{"compound": "amorphous SiO₂ bearing 4.1 OH per nm², with adsorbed HCHO", "system": "coverage 0.69 per nm², reacted: its O on 1 Si, its C on 1 O, inserted into a surface bond, and in the surface 1 Si-O bond opened", "method": "ωB97M-V//r2SCAN+rVV10", "remark": "the same calculation in r2SCAN+rVV10 missed its lab check; one small patch, and a learned potential made the glass; the surface is metastable, as it has a lower form; other products may be lower", "energy change on reactive adsorption of the gas-phase molecule (negative if exothermic) [eV]": -1.57}
{"compound": "dimethylaluminum chloride, Me2AlCl, on Si(111) with a single F atop each top-layer Si", "system": "coverage 0.87 per nm², reacted: AlC2H6FCl (with F from the surface, on Si)", "method": "ωB97M-V//r2SCAN+rVV10", "remark": "not checked against measurements; an idealized termination; counts from the monomer, though the vapour can be largely dimers; other products may be lower", "energy change on reactive adsorption of the gas-phase molecule (negative if exothermic) [eV]": -0.80}
{"compound": "O3 adsorbed on bare Cu(100)", "system": "coverage 0.99 per nm², reacted: split into O (on Cu) and O2 (on Cu), 1 O-O bond opened", "method": "rev-vdW-DF2", "remark": "the same calculation in r2SCAN+rVV10 missed its lab check; other products may be lower", "energy change on reactive adsorption of the gas-phase molecule (negative if exothermic) [eV]": -4.85}
{"compound": "H₂O₂ on clean monoclinic HfO₂(1̄11)", "system": "coverage 0.76 per nm², reacted: split into O2H (on Hf) and H (on O), 1 O-H bond opened", "method": "r2SCAN+rVV10", "remark": "other products may be lower", "energy change on reactive adsorption of the gas-phase molecule (negative if exothermic) [eV]": -2.32}
{"compound": "acetylacetone (enol) adsorbed on fluorinated bixbyite Y2O3(111), with 3.1 bridging F per nm²", "system": "coverage 0.52 per nm², reacted: split into C5H7O2 (on Y) and H (on O), 1 O-H bond opened", "method": "ωB97M-V//r2SCAN+rVV10", "remark": "not checked against measurements; other products may be lower", "energy change on reactive adsorption of the gas-phase molecule (negative if exothermic) [eV]": -2.80}
{"compound": "N₂O on Si₀.₅Ge₀.₅(100) whose Si–Ge dimers carry OH on Si and H on Ge, alternating sides along the row", "system": "coverage 0.82 per nm², reacted: split into N2 (unbound) and O (on Si), 1 N-O bond opened", "method": "HSE06-D3//r2SCAN+rVV10", "remark": "not checked against measurements; one random arrangement of the alloy; other products may be lower", "energy change on reactive adsorption of the gas-phase molecule (negative if exothermic) [eV]": -4.51}
{"compound": "F2 adsorbed on amorphous Al2O3 with 7.2 OH per nm²", "system": "coverage 0.90 per nm², reacted: split into 2 × F (on Al), 1 F-F bond opened", "method": "r2SCAN+rVV10", "remark": "not checked against measurements; one small patch, and a learned potential made the glass; the surface is metastable, as it has a lower form; other products may be lower", "energy change on reactive adsorption of the gas-phase molecule (negative if exothermic) [eV]": -4.08}
{"compound": "NF₃ on clean Ta-terminated θ-TaN(0001)", "system": "coverage 1.12 per nm², reacted: split into N (on Ta) and 3 × F (on Ta), 3 F-N bonds opened", "method": "rev-vdW-DF2", "remark": "the same calculation in r2SCAN+rVV10 missed its lab check; the surface is metastable, as it has a lower form; other products may be lower", "energy change on reactive adsorption of the gas-phase molecule (negative if exothermic) [eV]": -15.47}
{"compound": "AlMe3 adsorbed on fluorinated anatase TiO2(001), with 4.7 terminal F per nm²", "system": "coverage 0.78 per nm², reacted: split into AlCH3 (on F and O) and C2H6 (unbound), 2 Al-C bonds opened and 1 C-C bond formed", "method": "HSE06-D3//r2SCAN+rVV10", "remark": "not checked against measurements; electrons probably enter the slab's conduction band, so it's sensitive to the cell and method; the real surface's reconstruction is left out; counts from the monomer, though the vapour can be largely dimers; other products may be lower", "energy change on reactive adsorption of the gas-phase molecule (negative if exothermic) [eV]": -2.49}
{"compound": "Si₂Cl₆ adsorbed on the clean Ta(110) surface", "system": "coverage 0.81 per nm², reacted: split into SiCl (on Ta), 5 × Cl (on Ta) and Si (on Ta), 1 Si-Si and 5 Si-Cl bonds opened", "method": "r2SCAN+rVV10", "remark": "this method missed its lab check; other products may be lower", "energy change on reactive adsorption of the gas-phase molecule (negative if exothermic) [eV]": -11.67}
{"compound": "adsorbed Si₂H₆ on clean Pnma NiSi(010), with b the shortest cell edge", "system": "coverage 0.89 per nm², reacted: split into Si2H4 (on Ni) and 2 × H (on Si), 2 Si-H bonds opened", "method": "rev-vdW-DF2", "remark": "not checked against measurements; the thin slab distorts; the surface is metastable, as it has a lower form; other products may be lower", "energy change on reactive adsorption of the gas-phase molecule (negative if exothermic) [eV]": -2.38}
{"compound": "iPrOH adsorbed on bare TiN(111), ending in Ti", "system": "coverage 1.08 per nm², reacted: split into C3H7O (on Ti) and H (on Ti), 1 O-H bond opened", "method": "r2SCAN+rVV10", "remark": "this method missed its lab check; the slab's magnetism is unchecked; the slab's magnetism is probably much exaggerated; other products may be lower", "energy change on reactive adsorption of the gas-phase molecule (negative if exothermic) [eV]": -4.44}
{"compound": "AlEt3 adsorbed on bare Pt(111)", "system": "coverage 0.94 per nm², reacted: split into AlC2H5 (on Pt) and 2 × C2H5 (on Pt), 2 Al-C bonds opened", "method": "r2SCAN+rVV10", "remark": "this method missed its lab check; counts from the monomer, though the vapour can be largely dimers; other products may be lower", "energy change on reactive adsorption of the gas-phase molecule (negative if exothermic) [eV]": -4.62}
{"compound": "atomic H adsorbed on Ge(110), with one H on each top Ge atom", "system": "coverage 0.74 per nm², reacted: H2 (with H from the surface, unbound)", "method": "ωB97M-V//r2SCAN+rVV10", "remark": "not checked against measurements; other products may be lower", "energy change on reactive adsorption of the gas-phase molecule (negative if exothermic) [eV]": -1.40}
{"compound": "Cl2 adsorbed on bare GaN(10-10)", "system": "coverage 1.01 per nm², reacted: split into Cl (on N) and Cl (on Ga), 1 Cl-Cl bond opened", "method": "RPBE-D3//r2SCAN+rVV10", "remark": "not checked against measurements; other products may be lower", "energy change on reactive adsorption of the gas-phase molecule (negative if exothermic) [eV]": -2.90}
{"compound": "HfCl4 adsorbed on hydroxylated bixbyite In2O3(111), with 3.4 bridging OH per nm²", "system": "coverage 0.56 per nm², reacted: split into HfCl3 (on In and O) and Cl (on In), 1 Hf-Cl bond opened", "method": "HSE06-D3//r2SCAN+rVV10", "remark": "not checked against measurements; other products may be lower", "energy change on reactive adsorption of the gas-phase molecule (negative if exothermic) [eV]": -3.79}
{"compound": "O₃ on clean RuAl(110)", "system": "coverage 1.00 per nm², reacted: split into 3 × O (on Al and Ru), 2 O-O bonds opened", "method": "vdW-DF2", "remark": "the same calculation in r2SCAN+rVV10 missed its lab check", "energy change on reactive adsorption of the gas-phase molecule (negative if exothermic) [eV]": -11.15}
{"compound": "H₂S/(2×1)-O/Mo(110) with half a monolayer of threefold-site O", "system": "coverage 0.89 per nm², reacted: split into SH (on Mo) and H (on Mo), 1 S-H bond opened", "method": "RPBE", "remark": "not checked against measurements; other products may be lower", "energy change on reactive adsorption of the gas-phase molecule (negative if exothermic) [eV]": -1.04}
{"compound": "atomic N adsorbed on hydroxylated wurtzite ZnO(10-10), with 3.0 terminal OH, 3.0 bridging OH and 3.0 H2O per nm²", "system": "coverage 0.75 per nm², reacted: NO (with O from the surface, on Zn)", "method": "rev-vdW-DF2//r2SCAN+rVV10", "remark": "not checked against measurements; other products may be lower", "energy change on reactive adsorption of the gas-phase molecule (negative if exothermic) [eV]": -1.66}
{"compound": "atomic N adsorbed on bare α-MoO3(010)", "system": "coverage 0.77 per nm², reacted: NO (with O from the surface, on Mo)", "method": "rev-vdW-DF2//r2SCAN+rVV10", "remark": "not checked against measurements; other products may be lower", "energy change on reactive adsorption of the gas-phase molecule (negative if exothermic) [eV]": -3.20}
{"compound": "HBr adsorbed on amorphous Si₃N₄ with 4.3 NH₂ and 4.3 NH per nm²", "system": "coverage 0.86 per nm², reacted: split into Br (unbound) and H (on N), 1 Br-H bond opened", "method": "rev-vdW-DF2//r2SCAN+rVV10", "remark": "not checked against measurements; one small patch, and a learned potential made the glass; the surface is metastable, as it has a lower form; other products may be lower", "energy change on reactive adsorption of the gas-phase molecule (negative if exothermic) [eV]": -1.45}
{"compound": "HF on clean monoclinic ZrO₂(1̄11)", "system": "coverage 0.75 per nm², reacted: split into F (on Zr) and H (on O), 1 F-H bond opened", "method": "HSE06-D3//r2SCAN+rVV10", "remark": "not checked against measurements; other products may be lower", "energy change on reactive adsorption of the gas-phase molecule (negative if exothermic) [eV]": -1.93}
{"compound": "H2 adsorbed on Ir(111), with a quarter layer of O in fcc hollows (2×2)", "system": "coverage 0.98 per nm², reacted: split into 2 × H (on Ir), 1 H-H bond opened", "method": "rev-vdW-DF2", "remark": "not checked against measurements", "energy change on reactive adsorption of the gas-phase molecule (negative if exothermic) [eV]": -0.68}
{"compound": "AlN(101̄0) with one OH on each top Al and one H on each top N, with adsorbed SiCl₄", "system": "coverage 1.08 per nm², reacted: split into SiCl3 (on O) and Cl (unbound), 1 Si-Cl bond opened", "method": "r2SCAN+rVV10", "remark": "not checked against measurements; the surface is metastable, as it has a lower form; other products may be lower", "energy change on reactive adsorption of the gas-phase molecule (negative if exothermic) [eV]": -1.51}
{"compound": "SiH4 adsorbed on fluorinated rutile SnO2(110), with 4.7 terminal F and 4.7 bridging F per nm²", "system": "coverage 0.78 per nm², reacted: split into SiH2F2 (with F2 from the surface, unbound) and H2 (unbound), 2 Si-H bonds opened and 1 H-H bond formed", "method": "rev-vdW-DF2//r2SCAN+rVV10", "remark": "not checked against measurements; electrons probably enter the slab's conduction band, so it's sensitive to the cell and method; depends on the slab's thickness; other products may be lower", "energy change on reactive adsorption of the gas-phase molecule (negative if exothermic) [eV]": -2.57}